Calculated properties

We ran r²SCAN+D3(BJ)-ATM+SOC on AuIn3SnSb [Pmm2] and found that its density of states within about 0.4 eV of the Fermi energy is 0.470 states/eV per atom.